K4ZnAsP (R3m), Rb substituting for K (next to 3 As, 6 K and 1 P), 1 in 16
functional: PET-OMat-S (machine-learned potential)
substitution energy: 0.1 eV

SrCF(010) (C2/m, No. 12), 10.2 Å film
functional: GGA-PBEsol
electron affinity: 1.3 eV

MgZn₂P₂(112̄0) (P3̄m1, No. 164), 5.9 Å film
functional: HISS
theoretical smallest direct gap: 1.606 eV

MgZr₆Al (P4/mmm, No. 123), point defect Mn_{Mg}, 1 in 4
functional: PET-OMat-S (machine-learned potential)
substitution energy: 0.8 eV

L12-ordered CoPt₃(111), 8.8 Å film
functional: r²SCAN
remark: doubtful
magnetic moment: 0.8 μB per atom

Pb₅SSe₃Te(100) (I4mm, No. 107), 8.7 Å film
functional: TPSS
remark: doubtful: it includes the strain energy of another functional's geometry
surface energy: 0.2 J/m²

In₂Ga₂P₃As (Fmm2, No. 42), neutral point defect Asᵢ, 32-atom cell, from the pure elements
functional: HSE06
remark: doubtful: it includes the strain energy of another functional's geometry
formation energy: 3.1 eV

Sc₂IrCoGa₄(010) (Amm2, No. 38), 10.2 Å film
functional: vdW-DF3-opt2
remark: doubtful: it includes the strain energy of another functional's geometry
surface energy: 1.8 J/m²